DFT results

Task: estimate the vdW-DF-cx result for ordered Hg0.2Cd0.8Te in I-4 (remark: doubtful: the gap is so narrow that the bands may be inverted).
Answer: directional harmonic mean hole mass ⟨1/m_h*⟩⁻¹ 0.070 m₀

Q: What does SCAN give for Cd3AlGaSnO8 in Cm (biaxial ε_∥ = -2%, (010) plane) (remark: doubtful)?
A: The directional harmonic mean hole mass ⟨1/m_h*⟩⁻¹ is 2.735 m₀.

Q: What does r²SCAN give for CoZnCr4O8 in F-43m (remark: doubtful)?
A: The directional harmonic mean hole mass ⟨1/m_h*⟩⁻¹ is 3.435 m₀.

Q: What does PBE+D3(BJ) give for Bi4SSe3I4 in Pm (remark: doubtful)?
A: The directional harmonic mean hole mass ⟨1/m_h*⟩⁻¹ is 0.731 m₀.

Task: estimate the GGA-PBE result for LiNbO2 in P63/mmc (+3% biaxial strain in the (0001) plane).
Answer: directional harmonic mean hole mass ⟨1/m_h*⟩⁻¹ 0.568 m₀

Q: What does LDA (VWN) give for cubic perovskite cesium tin tribromide?
A: The directional harmonic mean hole mass ⟨1/m_h*⟩⁻¹ is 0.047 m₀.

Task: estimate the GGA-PBEsol result for MgCd2BeS4 in P3m1.
Answer: directional harmonic mean hole mass ⟨1/m_h*⟩⁻¹ 0.501 m₀

Task: estimate the PBE+D3(BJ) result for Ag2CuBr3 in P-3m1 (remark: doubtful).
Answer: directional harmonic mean hole mass ⟨1/m_h*⟩⁻¹ 0.881 m₀